DFT results

[r²SCAN on HSE06 geometries] α-GaN, Sc–vacancy defect pair (ScGa–VN), charge +2, spin 1/2, about Cs symmetry, nucleus: Ga with 4 N at 1.93 to 2.00 Å, 5.52 Å from the atom with the most spin, mean of 2 alike (remark: rough, as it's sensitive to the k-mesh; the isotropic part lacks core polarization; in a test radical the isotropic part was over 25% off the all-electron value): isotropic hyperfine parameter a(⁶⁹Ga) = 30.2 MHz, Ga-69 dipolar hyperfine constant A_dip (A∥ = A_iso + 2A_dip) = 2.25 MHz
[PBEsol on HSE06 geometries] β-Ga2O3 [C2/m], Be on Ga's site next to Li on Ga's site, charge -2, spin 1/2, on the Ga site with 4 O at a mean 1.84 Å and the Ga site with 6 O at a mean 2.00 Å, about C1 symmetry, nucleus: Ga with 4 O at 1.82 to 1.86 Å, 3.57 Å from the atom with the most spin (remark: the isotropic part lacks core polarization): isotropic hyperfine parameter a(⁶⁹Ga) = -13.1 MHz, Ga-69 dipolar hyperfine constant A_dip (A∥ = A_iso + 2A_dip) = 0.52 MHz